First-principles data

Formula, Case, Method, Remark, Result
amorphous HfO2 with 6.7 OH per nm², "SiCl4 adsorbed, 1.19 nm² cell", transition-state theory on r²SCAN+rVV10, not checked against measurements; one patch of a glass that a learned potential made, Arrhenius activation energy of molecular desorption (250 °C) 1.36 eV; log10 of the prefactor of molecular desorption in s⁻¹ (250 °C) 18.2; log10 of the rate constant of molecular desorption in s⁻¹ (150 °C) 1.9; log10 of the rate constant of molecular desorption in s⁻¹ (250 °C) 5.1; log10 of the rate constant of molecular desorption in s⁻¹ (350 °C) 7.2; log10 of the rate constant of molecular desorption in s⁻¹ (450 °C) 8.7
bare TiN(100), "trihydrido(trimethylamine)aluminium adsorbed, 1.16 nm² cell", transition-state theory on rev-vdW-DF2//r²SCAN+rVV10, not checked against measurements; its electronic state is in doubt, Arrhenius activation energy of molecular desorption (250 °C) 1.74 eV; log10 of the rate constant of molecular desorption in s⁻¹ (150 °C) -2.9; log10 of the rate constant of molecular desorption in s⁻¹ (250 °C) 1.1; log10 of the rate constant of molecular desorption in s⁻¹ (350 °C) 3.7; log10 of the rate constant of molecular desorption in s⁻¹ (450 °C) 5.7
clean (110) surface of molybdenum, "Si(NCO)4 adsorbed on a full inhibitor layer of aniline (bound by aniline → C6H6N* + ½ H2; 2.6 per nm²), less one molecule per cell,, slab cell with a surface area of 1.54 nm²", transition-state theory on rev-vdW-DF2//r²SCAN+rVV10, not checked against measurements; with estimated vibrations, Arrhenius activation energy of molecular desorption (250 °C) 2.77 eV; log10 of the rate constant of molecular desorption in s⁻¹ (150 °C) -9.4; log10 of the rate constant of molecular desorption in s⁻¹ (250 °C) -3.0; log10 of the rate constant of molecular desorption in s⁻¹ (350 °C) 1.3
amorphous Al2O3 surface with an OH density of 7.2 nm⁻², "bis(acetylacetonato)dioxomolybdenum adsorbed on a full inhibitor layer of aniline (bound by aniline + OH* → C6H6N* + H2O; 4.5 per nm²), less one molecule per cell,, slab cell with a surface area of 1.11 nm²", transition-state theory on optB88-vdW//r²SCAN+rVV10, not checked against measurements; crowded by its periodic images; one patch of a glass that a learned potential made; the slab has a lower form; with estimated vibrations, Arrhenius activation energy of molecular desorption (250 °C) 1.00 eV; log10 of the rate constant of molecular desorption in s⁻¹ (150 °C) 6.6; log10 of the rate constant of molecular desorption in s⁻¹ (250 °C) 8.9; log10 of the rate constant of molecular desorption in s⁻¹ (350 °C) 10.5
hydroxylated (0001) face of hexagonal wurtzite ZnO with OH in bridging positions at 5.6 groups per nm², "tetrakis(dimethylamido)hafnium adsorbed on a full inhibitor layer of (dimethylamino)trimethylsilane (bound by SiMe3(NMe2) + H* → SiC3H9* + C2H7N; 2.8 per nm²), less one molecule per cell,, slab cell with a surface area of 1.44 nm²", transition-state theory on rev-vdW-DF2//r²SCAN+rVV10, not checked against measurements; the polar slab has an unscreened field; with estimated vibrations, Arrhenius activation energy of molecular desorption (250 °C) 1.24 eV; log10 of the rate constant of molecular desorption in s⁻¹ (150 °C) 9.8; log10 of the rate constant of molecular desorption in s⁻¹ (250 °C) 12.6
clean (111) surface of copper, "dicarbonyl(cyclopentadienyl)cobalt adsorbed on a full inhibitor layer of acetylacetone (enol) (bound by Hacac → C5H7O2* + ½ H2; 2.7 per nm²), slab cell with a surface area of 1.48 nm²", transition-state theory on r²SCAN+rVV10, "not checked against measurements; the inhibitors move aside, over an unknown barrier; with estimated vibrations", Arrhenius activation energy of molecular desorption (250 °C) 0.74 eV; log10 of the prefactor of molecular desorption in s⁻¹ (250 °C) 17.7; log10 of the rate constant of molecular desorption in s⁻¹ (150 °C) 8.8; log10 of the rate constant of molecular desorption in s⁻¹ (250 °C) 10.6; log10 of the rate constant of molecular desorption in s⁻¹ (350 °C) 11.7
"bare cubic TaN(100), distorted", "bis(dimethylamino)dimethylsilane adsorbed, slab cell with a surface area of 1.54 nm²", transition-state theory on rev-vdW-DF2//r²SCAN+rVV10, not checked against measurements; a structure isn't fully relaxed; its electronic state is in doubt; the ideal slab's distortion is peculiar to this cell, Arrhenius activation energy of molecular desorption (250 °C) 1.95 eV; log10 of the rate constant of molecular desorption in s⁻¹ (150 °C) -1.1; log10 of the rate constant of molecular desorption in s⁻¹ (250 °C) 3.3; log10 of the rate constant of molecular desorption in s⁻¹ (350 °C) 6.3; log10 of the rate constant of molecular desorption in s⁻¹ (450 °C) 8.5
clean (0001) surface of ruthenium, "(cyclopentadienyl)tris(dimethylamido)hafnium adsorbed on a full inhibitor layer of benzenethiol (bound by PhSH → C6H5S* + ½ H2; 1.9 per nm²), less one molecule per cell,, slab cell with a surface area of 1.57 nm²", transition-state theory on r²SCAN+rVV10, "not checked against measurements; the inhibitors move aside, over an unknown barrier; with estimated vibrations", Arrhenius activation energy of molecular desorption (250 °C) 2.30 eV; log10 of the prefactor of molecular desorption in s⁻¹ (250 °C) 23.9; log10 of the rate constant of molecular desorption in s⁻¹ (150 °C) -3.6; log10 of the rate constant of molecular desorption in s⁻¹ (250 °C) 1.7; log10 of the rate constant of molecular desorption in s⁻¹ (350 °C) 5.2
clean (110) surface of tungsten, "MoO2Br2 adsorbed on a full inhibitor layer of bis(dimethylamino)dimethylsilane (bound by SiMe2(NMe2)2 → SiC4H12N* + C2H6N*; 1.3 per nm²), slab cell with a surface area of 1.48 nm²", transition-state theory on rev-vdW-DF2//r²SCAN+rVV10, not checked against measurements; with estimated vibrations, Arrhenius activation energy of molecular desorption (400 °C) 0.89 eV; log10 of the rate constant of molecular desorption in s⁻¹ (250 °C) 10.6; log10 of the rate constant of molecular desorption in s⁻¹ (400 °C) 12.5
hydroxylated rutile-type SnO2(110) with 4.7 μ1-OH and 4.7 μ2-OH per nm², "MoCl5 adsorbed on a full inhibitor layer of (dimethylamino)trimethylsilane (bound by SiMe3(NMe2) + H* → SiC3H9* + C2H7N; 2.3 per nm²), less one molecule per cell,, slab cell with a surface area of 1.29 nm²", transition-state theory on optB88-vdW//r²SCAN+rVV10, not checked against measurements; sensitive to the slab's thickness; with estimated vibrations, Arrhenius activation energy of molecular desorption (400 °C) 1.45 eV; log10 of the rate constant of molecular desorption in s⁻¹ (250 °C) 3.6; log10 of the rate constant of molecular desorption in s⁻¹ (400 °C) 6.8; log10 of the rate constant of molecular desorption in s⁻¹ (550 °C) 8.7
amorphous SiO2 surface with an OH density of 4.1 nm⁻², "MoCl5 adsorbed on a full inhibitor layer of phenol (bound by phenol + OH* → C6H5O* + H2O; 4.1 per nm²), slab cell with a surface area of 1.45 nm²", transition-state theory on HSE06-D3(BJ)//r²SCAN+rVV10, not checked against measurements; one patch of a glass that a learned potential made; the slab has a lower form; with estimated vibrations, Arrhenius activation energy of molecular desorption (400 °C) 0.64 eV; log10 of the rate constant of molecular desorption in s⁻¹ (250 °C) 10.4; log10 of the rate constant of molecular desorption in s⁻¹ (400 °C) 11.8; log10 of the rate constant of molecular desorption in s⁻¹ (550 °C) 12.6
"Cu2O(100) with 5.6 bridging OH per nm² (a model of copper's native oxide), carrying the product of Mo(cht)(CO)3 → Mo(cht)(CO)2* + CO", "H2 adsorbed, slab cell with a surface area of 1.43 nm²", transition-state theory on r²SCAN+rVV10, not checked against measurements; the reference surface relaxed to a lower form, Arrhenius activation energy of molecular desorption (250 °C) 0.01 eV; log10 of the prefactor of molecular desorption in s⁻¹ (250 °C) 12.6; log10 of the rate constant of molecular desorption in s⁻¹ (150 °C) 12.4; log10 of the rate constant of molecular desorption in s⁻¹ (250 °C) 12.5; log10 of the rate constant of molecular desorption in s⁻¹ (350 °C) 12.5; log10 of the rate constant of molecular desorption in s⁻¹ (450 °C) 12.5
clean (111) surface of iridium, "MoCl5 adsorbed on a full inhibitor layer of aniline (bound by aniline → aniline*; 1.3 per nm²), less one molecule per cell,, slab cell with a surface area of 1.59 nm²", transition-state theory on optB88-vdW//r²SCAN+rVV10, not checked against measurements; with estimated vibrations, Arrhenius activation energy of molecular desorption (400 °C) 3.53 eV; log10 of the rate constant of molecular desorption in s⁻¹ (250 °C) -14.9; log10 of the rate constant of molecular desorption in s⁻¹ (400 °C) -7.3; log10 of the rate constant of molecular desorption in s⁻¹ (550 °C) -2.5
a-Si3N4 with 4.3 NH2/nm² and 4.3 NH/nm², "bis(1-dimethylamino-2-propoxo)copper adsorbed, slab cell with a surface area of 2.33 nm²", transition-state theory on r²SCAN+rVV10, not checked against measurements; one patch of a glass that a learned potential made; the slab has a lower form, Arrhenius activation energy of molecular desorption (250 °C) 1.22 eV; log10 of the prefactor of molecular desorption in s⁻¹ (250 °C) 18.6; log10 of the rate constant of molecular desorption in s⁻¹ (150 °C) 4.1; log10 of the rate constant of molecular desorption in s⁻¹ (250 °C) 6.8; log10 of the rate constant of molecular desorption in s⁻¹ (350 °C) 8.7; log10 of the rate constant of molecular desorption in s⁻¹ (450 °C) 10.0
clean (111) surface of rhodium, "tricarbonyl(trimethylenemethane)ruthenium adsorbed on a full inhibitor layer of aniline (bound by aniline → C6H6N* + ½ H2; 3.0 per nm²), slab cell with a surface area of 0.99 nm²", transition-state theory on r²SCAN+rVV10, not checked against measurements; r2SCAN+rVV10's magnetism here may be an artefact; with estimated vibrations, Arrhenius activation energy of molecular desorption (250 °C) 0.69 eV; log10 of the prefactor of molecular desorption in s⁻¹ (250 °C) 17.6; log10 of the rate constant of molecular desorption in s⁻¹ (150 °C) 9.3; log10 of the rate constant of molecular desorption in s⁻¹ (250 °C) 10.9; log10 of the rate constant of molecular desorption in s⁻¹ (350 °C) 12.0
"amorphous MoO3, OH coverage 4.1 nm⁻² (native MoOx model)", "HfCl4 adsorbed on a full inhibitor layer of ethanol (bound by EtOH + OH* → C2H5O* + H2O; 3.4 per nm²), less one molecule per cell,, slab cell with a surface area of 1.46 nm²", transition-state theory on rev-vdW-DF2//r²SCAN+rVV10, not checked against measurements; one patch of a glass that a learned potential made; with estimated vibrations, Arrhenius activation energy of molecular desorption (250 °C) 1.34 eV; log10 of the rate constant of molecular desorption in s⁻¹ (150 °C) 1.8; log10 of the rate constant of molecular desorption in s⁻¹ (250 °C) 4.9; log10 of the rate constant of molecular desorption in s⁻¹ (350 °C) 6.9
clean (111) face of CoSi2 exposing a Si-Co-Si triple layer, "HfCl4 adsorbed on a full inhibitor layer of aniline (bound by aniline → C6H6N* + H*; 3.6 per nm²), less one molecule per cell,, slab cell with a surface area of 1.10 nm²", transition-state theory on r²SCAN+rVV10, not checked against measurements; with estimated vibrations, Arrhenius activation energy of molecular desorption (250 °C) 1.20 eV; log10 of the prefactor of molecular desorption in s⁻¹ (250 °C) 16.9; log10 of the rate constant of molecular desorption in s⁻¹ (150 °C) 2.6; log10 of the rate constant of molecular desorption in s⁻¹ (250 °C) 5.4; log10 of the rate constant of molecular desorption in s⁻¹ (350 °C) 7.2
"Si0.5Ge0.5(100)-(2×1), with one H on each dimer atom", "tetrakis(ethylmethylamido)hafnium adsorbed, 1.22 nm² cell", transition-state theory on rev-vdW-DF2//r²SCAN+rVV10, not checked against measurements; crowded by its periodic images; one random arrangement of the alloy, Arrhenius activation energy of molecular desorption (250 °C) 0.69 eV; log10 of the rate constant of molecular desorption in s⁻¹ (150 °C) 11.2; log10 of the rate constant of molecular desorption in s⁻¹ (250 °C) 12.8
"OH-terminated wz-CoO(0001), 5.7 bridge-bonded OH per nm², a model for cobalt's native oxide", "HfCl4 adsorbed on a full inhibitor layer of butylphosphonic acid (bound by BuPO3H2 → PC4H10O3* + H*; 2.8 per nm²), slab cell with a surface area of 1.40 nm²", transition-state theory on HSE06-D3(BJ)//r²SCAN+rVV10, not checked against measurements; it binds more strongly between the inhibitors; with estimated vibrations, Arrhenius activation energy of molecular desorption (250 °C) 1.62 eV; log10 of the rate constant of molecular desorption in s⁻¹ (150 °C) -0.8; log10 of the rate constant of molecular desorption in s⁻¹ (250 °C) 2.9; log10 of the rate constant of molecular desorption in s⁻¹ (350 °C) 5.3
Ge(100) (2×1) reconstructed surface with every dimer atom capped by one H, "RuO4 adsorbed, slab cell with a surface area of 1.28 nm²", transition-state theory on r²SCAN+rVV10, not checked against measurements; an electron probably moves on adsorption, Arrhenius activation energy of molecular desorption (250 °C) 0.50 eV; log10 of the prefactor of molecular desorption in s⁻¹ (250 °C) 15.2; log10 of the rate constant of molecular desorption in s⁻¹ (150 °C) 9.3; log10 of the rate constant of molecular desorption in s⁻¹ (250 °C) 10.4; log10 of the rate constant of molecular desorption in s⁻¹ (350 °C) 11.2; log10 of the rate constant of molecular desorption in s⁻¹ (450 °C) 11.7
OH/4H-SiC(0001) (one OH on every first-layer Si), "bis(cyclopentadienyl)ruthenium adsorbed, slab cell with a surface area of 0.98 nm²", transition-state theory on optB88-vdW//r²SCAN+rVV10, not checked against measurements; on the hexagonally stacked one of this polytype's two terraces, Arrhenius activation energy of molecular desorption (250 °C) 0.54 eV; log10 of the rate constant of molecular desorption in s⁻¹ (150 °C) 9.9; log10 of the rate constant of molecular desorption in s⁻¹ (250 °C) 11.1; log10 of the rate constant of molecular desorption in s⁻¹ (350 °C) 11.9; log10 of the rate constant of molecular desorption in s⁻¹ (450 °C) 12.5
amorphous Ta2O5 (4.7 OH/nm²) after O-H* + RuCp2 → O-Ru(C5H5)* + CpH, "H2 adsorbed, slab cell with a surface area of 1.27 nm²", transition-state theory on rev-vdW-DF2//r²SCAN+rVV10, not checked against measurements; a bond of the adsorbed molecule is much longer than in the gas; one patch of a glass that a learned potential made; the reference surface relaxed to a lower form; the slab has a lower form, Arrhenius activation energy of molecular desorption (250 °C) 0.28 eV; log10 of the rate constant of molecular desorption in s⁻¹ (150 °C) 12.1; log10 of the rate constant of molecular desorption in s⁻¹ (250 °C) 12.8
clean (0001) surface of cobalt, "dicarbonyl(cyclopentadienyl)cobalt adsorbed on a full inhibitor layer of acetylacetone (enol) (bound by Hacac → C5H7O2* + ½ H2; 2.7 per nm²), slab cell with a surface area of 1.47 nm²", transition-state theory on r²SCAN+rVV10, not checked against measurements; with estimated vibrations, Arrhenius activation energy of molecular desorption (250 °C) 0.45 eV; log10 of the prefactor of molecular desorption in s⁻¹ (250 °C) 17.2; log10 of the rate constant of molecular desorption in s⁻¹ (150 °C) 11.7; log10 of the rate constant of molecular desorption in s⁻¹ (250 °C) 12.8